| compound | space group | system | functional | remark | result | measured |
|---|---|---|---|---|---|---|
| MgSnS2 | P4/nmm | at 4 GPa | r2SCAN+rVV10 | - | hole effective mass (harmonic mean over directions) 0.774 m_e | - |
| In2TeSe | Cm | -2.4% uniaxial strain along [100] | PBE+D4 | - | hole effective mass (harmonic mean over directions) 0.118 m_e; strain energy Es 2.824 meV/atom; stress along the uniaxial loading direction (positive for tension) -1.163 GPa | - |
| CsCl-type common salt | - | - | GGA-PBE | - | hole effective mass (harmonic mean over directions) 1.305 m_e | - |
| In6Se5S | - | sheet | LDA | doubtful | hole effective mass (harmonic mean over directions) 4.610 m_e | - |
| SnGe2N4 | Imma | (001) biaxial strain, ε = -2% | LDA | doubtful | hole effective mass (harmonic mean over directions) 1.116 m_e | - |
| hafnium(IV) chloride | P2/c | - | LDA | doubtful | hole effective mass (harmonic mean over directions) 1.272 m_e | - |
| Sr2CaHf2O7 | I4mm | - | r²SCAN | - | hole effective mass (harmonic mean over directions) 1.397 m_e | - |
| zinc-blende indium monophosphide | F-43m | +1.5% [110] uniaxial strain | r²SCAN | - | hole effective mass (harmonic mean over directions) 0.162 m_e; strain energy Es 1.629 meV/atom; stress along the uniaxial loading direction (positive for tension) 1.366 GPa | unstrained InP (zincblende, F-43m): hole mass = 0.6 m_e |
| Sc2LuAlO6 | P-6m2 | under 1.5 GPa | r²SCAN | - | hole effective mass (harmonic mean over directions) 1.347 m_e | - |
| SnSi4C5 | R3m | - | TPSS | doubtful: the gap is so narrow that the bands may be inverted | hole effective mass (harmonic mean over directions) 0.577 m_e | - |
| BN | P-6m2 | +2% biaxial strain in the (0001) plane | GFN1-xTB (tight binding) | doubtful | hole effective mass (harmonic mean over directions) 1.941 m_e | - |
| MgCdZn2O4 | Amm2 | (001) biaxial strain, ε = -2.4% | GGA-PBE | - | hole effective mass (harmonic mean over directions) 0.508 m_e; strain energy Es 9.129 meV/atom; average of the two in-plane principal stresses (tension taken as positive) -4.303 GPa | - |
| YGaAlN3 | Cm | -1.5% [100] uniaxial strain | GGA-PBE | - | hole effective mass (harmonic mean over directions) 1.214 m_e; strain energy Es 1.471 meV/atom; stress along the uniaxial loading direction (positive for tension) -2.325 GPa | - |
| SnGeSe2 | - | sheet, +1% biaxial strain in its plane | GGA-PBEsol | - | hole effective mass (harmonic mean over directions) 0.163 m_e; strain energy Es 1.559 meV/atom; mean normal membrane stress (tension positive) 0.637 N/m | - |
| RuAsP | Pmn21 | - | GGA-PBEsol | doubtful | hole effective mass (harmonic mean over directions) 0.309 m_e | - |
| ScNbP2I2 | Pm | - | PBE+D3(BJ) | - | hole effective mass (harmonic mean over directions) 0.541 m_e; arithmetic mean of the Voigt and Reuss shear moduli 13.99 GPa; aggregate Young's modulus Y (VRH) 34.80 GPa; polycrystalline Poisson's ratio ν (Hill average) 0.244 | - |
| InAlO3 | R-3c | - | r²SCAN | - | hole effective mass (harmonic mean over directions) 5.652 m_e; arithmetic mean of the Voigt and Reuss shear moduli 79.55 GPa; aggregate Young's modulus Y (VRH) 211.4 GPa; C11 347.0 GPa; C12 245.2 GPa | - |
| Cs2ZrWCl6 | P-3m1 | - | GGA-PBE | - | hole effective mass (harmonic mean over directions) 1.057 m_e | - |
| GeSi2 | P-3m1 | ε_biax = +2% in the (0001) plane, all other strains zero | GGA-PBEsol | - | hole effective mass (harmonic mean over directions) 0.212 m_e; strain energy Es 10.69 meV/atom; average of the two in-plane principal stresses (tension taken as positive) 4.001 GPa | - |
| In2GaAlO6 | P-6m2 | +1.5% biaxial strain in the (11-20) plane | GGA-PBE | doubtful | hole effective mass (harmonic mean over directions) 1.984 m_e | - |
| Ga2LuAlO6 | R3 | +1% [0001] uniaxial strain | GGA-PBE | - | hole effective mass (harmonic mean over directions) 2.147 m_e; strain energy Es 0.614 meV/atom; stress along the uniaxial loading direction (positive for tension) 2.150 GPa | - |
| W2Se3Te | - | sheet, +3.2% biaxial strain in its plane | RPBE | doubtful | hole effective mass (harmonic mean over directions) 2.176 m_e | - |
| MgCdGa2Al2O8 | Imm2 | -1% [100] uniaxial strain | GGA-PBEsol | - | hole effective mass (harmonic mean over directions) 1.443 m_e; strain energy Es 0.742 meV/atom; stress along the uniaxial loading direction (positive for tension) -2.091 GPa | - |
| GaAl2As3 | P3m1 | - | GGA-PBE | - | hole effective mass (harmonic mean over directions) 0.182 m_e | - |